Simulation summary

According to LAK with a full core hole on r²SCAN geometries, an O atom (neighbours Ga at 1.82 Å (which has 4 O), Ga at 1.85 Å (4 O), In at 2.30 Å (4 O); 3.62 Å from the defect) at an O vacancy (charge 0; the missing O was bonded to 1 In and 3 Ga; nearest metals Ga at 1.4 Å, In at 2.0 Å, Ga at 2.3 Å, Ga at 2.6 Å and Ga at 3.5 Å) in amorphous In-Ga-Zn-O (In:Ga:Zn = 1:2:1) (remark: such values missed their lab check; a learned potential made the glass) has a change in oxygen K-edge X-ray absorption onset energy from that of the same atom without the defect of -0.41 eV and a defect-induced shift of the same atom's O K-edge absorption centroid of -0.07 eV.
At the r²SCAN with a full core hole level, an O atom (neighbours Ga at 1.91 Å (which has 4 O), Zn at 2.02 Å (4 O), Zn at 2.15 Å (4 O), In at 2.18 Å (5 O); 2.38 Å from the defect) at an O vacancy (charge +2; the missing O was bonded to 1 In, 1 Ga and 2 Zn; nearest metals Ga at 2.1 Å, Zn at 2.4 Å, In at 2.6 Å, Zn at 2.8 Å and In at 3.1 Å) in amorphous In-Ga-Zn-O (In:Ga:Zn = 2:1:2) (remark: such values missed their lab check; a learned potential made the glass; includes a lasting rearrangement of the glass) shows a change in oxygen K-edge X-ray absorption onset energy from that of the same atom without the defect of 0.36 eV and a defect-induced shift of the same atom's O K-edge absorption centroid of -0.11 eV.
According to r²SCAN with a full core hole, an O atom (of a hydroxyl; neighbours Ga at 1.88 Å (which has 5 O), In at 2.21 Å (6 O); H at 0.971 Å; 0.97 Å from the defect) at interstitial H (charge +1; as a hydroxyl; nearest metals Ga at 2.4 Å, In at 2.4 Å, Zn at 2.5 Å, Ga at 2.6 Å and Ga at 2.9 Å) in amorphous In-Ga-Zn-O (In:Ga:Zn = 2:3:1) (remark: such values missed their lab check; a learned potential made the glass) has a change in oxygen K-edge X-ray absorption onset energy from that of the same atom without the defect of 2.00 eV and a defect-induced shift of the same atom's O K-edge absorption centroid of 0.66 eV.
According to r²SCAN with a full core hole, an O atom (neighbours Zn at 2.00 Å (which has 4 O), In at 2.06 Å (4 O), In at 2.18 Å (6 O), In at 2.33 Å (6 O); 3.22 Å from the defect) at an O vacancy (charge 0; the missing O was bonded to 3 In and 1 Zn; nearest metals In at 1.8 Å, Zn at 2.4 Å, In at 2.6 Å, In at 2.7 Å and In at 3.0 Å) in amorphous ternary oxide containing indium and zinc in a mole ratio of 5 to 1 (remark: such values missed their lab check; a learned potential made the glass; it may ionize in a larger cell) has a change in oxygen K-edge X-ray absorption onset energy from that of the same atom without the defect of -0.20 eV and a defect-induced shift of the same atom's O K-edge absorption centroid of 0.41 eV.
At the r²SCAN with half a core hole level, an O atom (neighbours Ga at 1.81 Å (which has 4 O), Ga at 1.81 Å (4 O), Zn at 2.07 Å (4 O); 3.29 Å from the defect) at an O vacancy (charge +2; the missing O was bonded to 2 Ga and 1 Zn; nearest metals Ga at 1.6 Å, Ga at 2.0 Å, Zn at 2.0 Å, Zn at 3.0 Å and Zn at 3.4 Å) in amorphous ternary oxide containing gallium and zinc in a mole ratio of 1 to 1 (remark: such values missed their lab check; a learned potential made the glass; includes a lasting rearrangement of the glass) shows a change in oxygen K-edge X-ray absorption onset energy from that of the same atom without the defect of -0.04 eV and a defect-induced shift of the same atom's O K-edge absorption centroid of 0.36 eV.
At the r²SCAN with a full core hole level, an O atom (neighbours In at 2.00 Å (which has 4 O), In at 2.12 Å (6 O), In at 2.16 Å (6 O); 2.0 Å from the defect) at an O vacancy (charge +2; the missing O was bonded to 3 In and 1 Zn; nearest metals In at 2.0 Å, Zn at 2.4 Å, In at 2.5 Å, In at 2.6 Å and Zn at 3.2 Å) in amorphous In-Zn oxide (In:Zn = 2:1) (remark: such values missed their lab check; a learned potential made the glass) shows a change in oxygen K-edge X-ray absorption onset energy from that of the same atom without the defect of -0.08 eV and a defect-induced shift of the same atom's O K-edge absorption centroid of 0.03 eV.
At the r²SCAN with a full core hole level, an O atom (neighbours Zn at 1.92 Å (which has 3 O), Zn at 1.93 Å (4 O), Zn at 1.97 Å (4 O), Zn at 2.13 Å (5 O); 3.31 Å from the defect) at an O vacancy (charge +2; the missing O was bonded to 1 In and 3 Zn; nearest metals Zn at 2.3 Å, In at 2.4 Å, Zn at 2.8 Å, Zn at 2.9 Å and Zn at 3.0 Å) in amorphous ternary oxide containing indium and zinc in a mole ratio of 1 to 2 (remark: such values missed their lab check; a learned potential made the glass) shows a change in oxygen K-edge X-ray absorption onset energy from that of the same atom without the defect of -0.60 eV and a defect-induced shift of the same atom's O K-edge absorption centroid of -0.17 eV.
According to r²SCAN with a full core hole, an O atom (of a hydroxyl; neighbours In at 2.15 Å (which has 5 O), In at 2.19 Å (6 O); H at 0.972 Å; 0.97 Å from the defect) at interstitial H (charge +1; as a hydroxyl; nearest metals Zn at 2.6 Å, In at 2.6 Å, In at 2.7 Å, Ga at 3.4 Å and Ga at 3.4 Å) in a-InGaZnO4 cooled at a rate of 270 × 10¹² K/s (remark: such values missed their lab check; a learned potential made the glass) has a change in oxygen K-edge X-ray absorption onset energy from that of the same atom without the defect of 2.54 eV and a defect-induced shift of the same atom's O K-edge absorption centroid of 0.94 eV.
At the r²SCAN with a full core hole level, an O atom (of a hydroxyl; neighbours Zn at 1.97 Å (which has 5 O), Zn at 2.16 Å (4 O), In at 2.22 Å (6 O); H at 0.984 Å; 0.98 Å from the defect) at interstitial H (charge +1; as a hydroxyl; nearest metals Zn at 2.4 Å, In at 2.5 Å, Zn at 2.5 Å, Ga at 2.6 Å and Zn at 2.7 Å) in amorphous In-Ga-Zn oxide (In:Ga:Zn = 3:2:1) (remark: such values missed their lab check; a learned potential made the glass) shows a change in oxygen K-edge X-ray absorption onset energy from that of the same atom without the defect of 2.11 eV and a defect-induced shift of the same atom's O K-edge absorption centroid of 0.90 eV.
At the LAK with a full core hole on r²SCAN geometries level, an O atom (of a hydroxyl; neighbours In at 2.14 Å (which has 5 O), In at 2.17 Å (6 O); H at 0.966 Å; 0.97 Å from the defect) at interstitial H (charge +1; as a hydroxyl; nearest metals In at 2.8 Å, Zn at 2.8 Å, In at 2.9 Å, Ga at 3.4 Å and In at 3.7 Å) in amorphous In-Ga-Zn-O (In:Ga:Zn = 10:1:1) (remark: such values missed their lab check; a learned potential made the glass; includes a lasting rearrangement of the glass) shows a change in oxygen K-edge X-ray absorption onset energy from that of the same atom without the defect of 1.26 eV and a defect-induced shift of the same atom's O K-edge absorption centroid of 1.05 eV.
According to r²SCAN with half a core hole, an O atom (of a hydroxyl; neighbours Zn at 1.98 Å (which has 4 O), Zn at 2.15 Å (5 O), In at 2.33 Å (6 O); H at 0.983 Å; 0.98 Å from the defect) at interstitial H (charge +1; as a hydroxyl; nearest metals Zn at 2.4 Å, Zn at 2.4 Å, Zn at 2.5 Å, In at 2.8 Å and Ga at 2.8 Å) in amorphous In-Ga-Zn-O (In:Ga:Zn = 1:3:6) (remark: such values missed their lab check; a learned potential made the glass; includes a lasting rearrangement of the glass) has a change in oxygen K-edge X-ray absorption onset energy from that of the same atom without the defect of 2.06 eV and a defect-induced shift of the same atom's O K-edge absorption centroid of 1.36 eV.
At the r²SCAN with half a core hole level, a hydroxyl's O at interstitial H (charge +1) in amorphous ternary oxide containing indium and gallium in a mole ratio of 1 to 5 (remark: such values missed their lab check; a learned potential made the glass; some sites include a lasting rearrangement of the glass) shows an O K-edge XANES onset shift vs. the same atom without the defect (max of 32 sites) of 3.29 eV, a 1σ dispersion of the change in onset position of the oxygen K absorption edge over 32 sites of 0.55 eV, a ΔE_onset(O K-edge), defect minus pristine at the same atom, mean of 14 sites bonded to 2 Ga of 2.01 eV, an E_onset(defect) − E_onset(defect-free) for the O K edge of the same atom, averaged over the 5 sites bound to 2 In and 1 Ga of 2.17 eV, an E_onset(defect) − E_onset(defect-free) for the O K edge of the same atom, averaged over the 9 sites bound to 1 In and 1 Ga of 1.44 eV and an E_onset(defect) − E_onset(defect-free) for the O K edge of the same atom, averaged over the 4 sites bound to 1 In and 2 Ga of 1.82 eV.
According to r²SCAN with half a core hole, an O atom (neighbours Zn at 1.90 Å (which has 4 O), Zn at 1.94 Å (3 O), Zn at 2.01 Å (4 O), Zn at 2.06 Å (3 O); 2.82 Å from the defect) at an O vacancy (charge 0; the missing O was bonded to 4 Zn; nearest metals Zn at 1.5 Å, Zn at 1.7 Å, Zn at 2.0 Å, Zn at 2.1 Å and Zn at 2.8 Å) in amorphous ternary oxide containing gallium and zinc in a mole ratio of 1 to 5 (remark: such values missed their lab check; a learned potential made the glass) has a change in oxygen K-edge X-ray absorption onset energy from that of the same atom without the defect of -0.38 eV and a defect-induced shift of the same atom's O K-edge absorption centroid of -0.12 eV.
According to r²SCAN with a full core hole, an O atom (neighbours Ga at 1.85 Å (which has 4 O), Zn at 2.02 Å (4 O), Zn at 2.03 Å (4 O), Zn at 2.20 Å (4 O); 2.89 Å from the defect) at an O vacancy (charge 0; the missing O was bonded to 2 Ga and 1 Zn; nearest metals Ga at 1.5 Å, Ga at 1.6 Å, Zn at 2.0 Å, Zn at 2.7 Å and Zn at 3.6 Å) in amorphous Ga-Zn oxide (Ga:Zn = 1:2) (remark: such values missed their lab check; a learned potential made the glass) has a change in oxygen K-edge X-ray absorption onset energy from that of the same atom without the defect of -0.17 eV and a defect-induced shift of the same atom's O K-edge absorption centroid of 0.01 eV.
According to r²SCAN with half a core hole, an O atom (of a hydroxyl; neighbours Zn at 2.10 Å (which has 4 O), In at 2.21 Å (5 O), In at 2.28 Å (5 O); H at 1.007 Å; 1.01 Å from the defect) at interstitial H (charge +1; as a hydroxyl; nearest metals Ga at 2.5 Å, Zn at 2.6 Å, In at 2.7 Å, Zn at 2.8 Å and In at 3.0 Å) in amorphous In-Ga-Zn-O (In:Ga:Zn = 2:1:1) (remark: such values missed their lab check; a learned potential made the glass; includes a lasting rearrangement of the glass) has a change in oxygen K-edge X-ray absorption onset energy from that of the same atom without the defect of 0.96 eV and a defect-induced shift of the same atom's O K-edge absorption centroid of 1.32 eV.
At the r²SCAN with a full core hole level, an O atom (neighbours Ga at 1.96 Å (which has 4 O), Zn at 1.97 Å (4 O), Zn at 2.14 Å (4 O), Zn at 2.14 Å (4 O); 1.78 Å from the defect) at an O vacancy (charge +2; the missing O was bonded to 1 Ga and 3 Zn; nearest metals Ga at 1.8 Å, Zn at 2.0 Å, Zn at 2.3 Å, Zn at 2.5 Å and Ga at 2.9 Å) in amorphous In-Ga-Zn-O (In:Ga:Zn = 1:1:4) (remark: such values missed their lab check; a learned potential made the glass) shows a change in oxygen K-edge X-ray absorption onset energy from that of the same atom without the defect of 0.19 eV and a defect-induced shift of the same atom's O K-edge absorption centroid of -0.38 eV.
At the r²SCAN with a full core hole level, an O atom (neighbours Ga at 1.81 Å (which has 4 O), Zn at 1.93 Å (4 O), Ga at 1.93 Å (5 O); 3.43 Å from the defect) at an O vacancy (charge +2; the missing O was bonded to 2 Ga and 1 Zn; nearest metals Ga at 1.9 Å, Ga at 2.0 Å, Zn at 2.0 Å, Zn at 3.2 Å and Ga at 3.3 Å) in amorphous ternary oxide containing gallium and zinc in a mole ratio of 2 to 1 (remark: such values missed their lab check; a learned potential made the glass; includes a lasting rearrangement of the glass) shows a change in oxygen K-edge X-ray absorption onset energy from that of the same atom without the defect of -0.23 eV and a defect-induced shift of the same atom's O K-edge absorption centroid of 0.11 eV.
At the r²SCAN with half a core hole level, the O atom (of those within 4 Å) whose 1s level changes most at an O vacancy (charge +2) in amorphous In-Ga oxide (In:Ga = 1:1) (remark: such values missed their lab check; a learned potential made the glass; some sites aren't minima in HSE06; some sites include a lasting rearrangement of the glass) shows an E_onset(defect) − E_onset(defect-free) for the O K edge of the same atom, averaged over the 10 sites bound to 2 In and 1 Ga of -0.14 eV, an E_onset(defect) − E_onset(defect-free) for the O K edge of the same atom, averaged over the 3 sites bound to 2 In and 2 Ga of 0.18 eV, a ΔE_onset(O K-edge), defect minus pristine at the same atom, mean of 3 sites bonded to 3 In of -0.43 eV, an E_onset(defect) − E_onset(defect-free) for the O K edge of the same atom, averaged over the 9 sites bound to 3 In and 1 Ga of 0.08 eV, a ΔE_onset(O K-edge), defect minus pristine at the same atom, mean of 3 sites bonded to 4 In of 0.11 eV and an E_onset(defect) − E_onset(defect-free) for the O K edge of the same atom, averaged over the 9 sites bound to 1 In and 2 Ga of -0.15 eV.
According to r²SCAN with half a core hole, an O atom (neighbours Ga at 1.84 Å (which has 4 O), Ga at 1.84 Å (4 O), Zn at 2.06 Å (4 O); 2.35 Å from the defect) at an O vacancy (charge +2; the missing O was bonded to 3 Ga and 1 Zn; nearest metals Zn at 2.3 Å, Ga at 2.4 Å, Ga at 2.5 Å, Ga at 2.6 Å and Ga at 3.2 Å) in amorphous ternary oxide containing gallium and zinc in a mole ratio of 5 to 1 (remark: such values missed their lab check; a learned potential made the glass; includes a lasting rearrangement of the glass) has a change in oxygen K-edge X-ray absorption onset energy from that of the same atom without the defect of -0.24 eV and a defect-induced shift of the same atom's O K-edge absorption centroid of 0.03 eV.
At the r²SCAN with half a core hole level, an O atom (of a hydroxyl; neighbours Ga at 1.86 Å (which has 4 O), In at 2.09 Å (6 O); H at 1.034 Å; 1.03 Å from the defect) at interstitial H (charge +1; as a hydroxyl; nearest metals Ga at 2.5 Å, Ga at 2.5 Å, In at 2.6 Å, Ga at 2.7 Å and In at 3.1 Å) in amorphous In-Ga-Zn-O (In:Ga:Zn = 2:2:1) (remark: such values missed their lab check; a learned potential made the glass) shows a change in oxygen K-edge X-ray absorption onset energy from that of the same atom without the defect of 1.73 eV and a defect-induced shift of the same atom's O K-edge absorption centroid of 1.51 eV.
At the r²SCAN with a full core hole level, an O atom (of a hydroxyl; neighbours Zn at 2.20 Å (which has 5 O), In at 2.25 Å (6 O), In at 2.32 Å (5 O), In at 2.46 Å (6 O); H at 0.975 Å; 0.98 Å from the defect) at interstitial H (charge +1; as a hydroxyl; nearest metals Zn at 2.6 Å, In at 2.6 Å, In at 2.7 Å, In at 2.7 Å and In at 2.8 Å) in amorphous In-Ga-Zn oxide (In:Ga:Zn = 5:1:3) (remark: such values missed their lab check; a learned potential made the glass) shows a change in oxygen K-edge X-ray absorption onset energy from that of the same atom without the defect of 2.13 eV and a defect-induced shift of the same atom's O K-edge absorption centroid of 0.99 eV.
At the r²SCAN with a full core hole level, an O atom (neighbours Ga at 1.86 Å (which has 4 O), Zn at 2.07 Å (4 O), Zn at 2.19 Å (4 O), In at 2.20 Å (5 O); 2.89 Å from the defect) at an O vacancy (charge 0; the missing O was bonded to 1 In, 1 Ga and 2 Zn; nearest metals Zn at 1.8 Å, In at 1.9 Å, Zn at 1.9 Å, Ga at 2.5 Å and Zn at 3.4 Å) in amorphous In-Ga-Zn-O (In:Ga:Zn = 1:1:2) (remark: such values missed their lab check; a learned potential made the glass) shows a change in oxygen K-edge X-ray absorption onset energy from that of the same atom without the defect of 0.00 eV and a defect-induced shift of the same atom's O K-edge absorption centroid of -0.28 eV.
According to r²SCAN with a full core hole, an O atom (neighbours Ga at 1.85 Å (which has 4 O), Zn at 2.06 Å (3 O), In at 2.12 Å (5 O), Zn at 2.16 Å (4 O); 2.47 Å from the defect) at an O vacancy (charge 0; the missing O was bonded to 1 Ga and 2 Zn; nearest metals Ga at 1.4 Å, Zn at 1.5 Å, Zn at 2.1 Å, Zn at 3.1 Å and In at 3.5 Å) in amorphous In-Ga-Zn oxide (In:Ga:Zn = 2:1:3) (remark: such values missed their lab check; a learned potential made the glass) has a change in oxygen K-edge X-ray absorption onset energy from that of the same atom without the defect of 0.14 eV and a defect-induced shift of the same atom's O K-edge absorption centroid of -0.05 eV.
According to LAK with a full core hole on r²SCAN geometries, an O atom (neighbours Ga at 1.83 Å (which has 4 O), Zn at 2.02 Å (4 O), In at 2.09 Å (5 O); 2.58 Å from the defect) at an O vacancy (charge +2; the missing O was bonded to 2 In, 1 Ga and 1 Zn; nearest metals Zn at 2.2 Å, Ga at 2.3 Å, In at 2.5 Å, In at 2.5 Å and Ga at 3.2 Å) in amorphous In-Ga-Zn-O (In:Ga:Zn = 4:1:1) (remark: such values missed their lab check; a learned potential made the glass; includes a lasting rearrangement of the glass) has a change in oxygen K-edge X-ray absorption onset energy from that of the same atom without the defect of -0.36 eV and a defect-induced shift of the same atom's O K-edge absorption centroid of -0.07 eV.
According to r²SCAN with half a core hole, an O atom (of a hydroxyl; neighbours In at 2.19 Å (which has 6 O), In at 2.34 Å (6 O), In at 2.49 Å (6 O); H at 0.979 Å; 0.98 Å from the defect) at interstitial H (charge +1; as a hydroxyl; nearest metals In at 2.5 Å, In at 2.7 Å, In at 2.7 Å, In at 2.8 Å and In at 2.9 Å) in amorphous ternary oxide containing indium and gallium in a mole ratio of 2 to 1 (remark: such values missed their lab check; a learned potential made the glass) has a change in oxygen K-edge X-ray absorption onset energy from that of the same atom without the defect of 2.29 eV and a defect-induced shift of the same atom's O K-edge absorption centroid of 1.56 eV.
According to LAK with a full core hole on r²SCAN geometries, an O atom (neighbours Ga at 1.93 Å (which has 5 O), Ga at 1.99 Å (5 O), Ga at 2.03 Å (4 O), In at 2.28 Å (5 O); 2.35 Å from the defect) at an O vacancy (charge 0; the missing O was bonded to 1 In and 2 Ga; nearest metals Ga at 1.6 Å, Ga at 1.8 Å, In at 2.5 Å, Ga at 3.0 Å and Zn at 3.2 Å) in amorphous In-Ga-Zn oxide (In:Ga:Zn = 1:3:2) (remark: such values missed their lab check; a learned potential made the glass) has a change in oxygen K-edge X-ray absorption onset energy from that of the same atom without the defect of -0.58 eV and a defect-induced shift of the same atom's O K-edge absorption centroid of -0.42 eV.
According to r²SCAN with a full core hole, an O atom (neighbours Ga at 1.81 Å (which has 4 O), Ga at 1.89 Å (6 O), In at 2.03 Å (5 O); 2.52 Å from the defect) at an O vacancy (charge 0; the missing O was bonded to 2 In and 2 Ga; nearest metals Ga at 1.8 Å, In at 1.8 Å, Ga at 2.2 Å, In at 2.8 Å and Ga at 3.5 Å) in amorphous ternary oxide containing indium and gallium in a mole ratio of 1 to 2 (remark: such values missed their lab check; a learned potential made the glass; includes a lasting rearrangement of the glass) has a change in oxygen K-edge X-ray absorption onset energy from that of the same atom without the defect of 0.05 eV and a defect-induced shift of the same atom's O K-edge absorption centroid of -0.07 eV.
According to r²SCAN with half a core hole, an O atom (of a hydroxyl; neighbours Zn at 1.94 Å (which has 4 O), Zn at 2.03 Å (4 O), Zn at 2.26 Å (4 O); H at 0.983 Å; 0.98 Å from the defect) at interstitial H (charge +1; as a hydroxyl; nearest metals Zn at 2.2 Å, Zn at 2.4 Å, Zn at 2.4 Å, Zn at 2.7 Å and In at 2.7 Å) in amorphous ternary oxide containing indium and zinc in a mole ratio of 1 to 5 (remark: such values missed their lab check; a learned potential made the glass; includes a lasting rearrangement of the glass) has a change in oxygen K-edge X-ray absorption onset energy from that of the same atom without the defect of 1.60 eV and a defect-induced shift of the same atom's O K-edge absorption centroid of 1.29 eV.
According to r²SCAN with a full core hole, an O atom (neighbours In at 2.08 Å (which has 5 O), In at 2.11 Å (4 O), In at 2.15 Å (5 O); 2.4 Å from the defect) at an O vacancy (charge 0; the missing O was bonded to 4 In; nearest metals In at 1.7 Å, In at 2.1 Å, In at 2.2 Å, In at 2.4 Å and Ga at 3.4 Å) in amorphous In-Ga-Zn-O (In:Ga:Zn = 3:1:2) (remark: such values missed their lab check; a learned potential made the glass; includes a lasting rearrangement of the glass) has a change in oxygen K-edge X-ray absorption onset energy from that of the same atom without the defect of -1.41 eV and a defect-induced shift of the same atom's O K-edge absorption centroid of 0.01 eV.
According to r²SCAN with half a core hole, an O atom (neighbours Ga at 1.84 Å (which has 4 O), Ga at 1.85 Å (4 O), Ga at 2.11 Å (6 O); 3.77 Å from the defect) at an O vacancy (charge +2; the missing O was bonded to 3 Ga; nearest metals Ga at 1.6 Å, Ga at 2.5 Å, Ga at 2.7 Å, Ga at 3.2 Å and Ga at 3.3 Å) in amorphous Ga2O3 (remark: such values missed their lab check; a learned potential made the glass) has a change in oxygen K-edge X-ray absorption onset energy from that of the same atom without the defect of 0.32 eV and a defect-induced shift of the same atom's O K-edge absorption centroid of 0.16 eV.
According to r²SCAN with half a core hole, an O atom (of a hydroxyl; neighbours In at 2.18 Å (which has 6 O), In at 2.20 Å (5 O), In at 2.33 Å (6 O); H at 0.971 Å; 0.97 Å from the defect) at interstitial H (charge +1; as a hydroxyl; nearest metals In at 2.7 Å, In at 2.7 Å, In at 2.8 Å, Ga at 3.1 Å and In at 3.5 Å) in amorphous ternary oxide containing indium and gallium in a mole ratio of 3 to 1 (remark: such values missed their lab check; a learned potential made the glass) has a change in oxygen K-edge X-ray absorption onset energy from that of the same atom without the defect of 2.48 eV and a defect-induced shift of the same atom's O K-edge absorption centroid of 1.42 eV.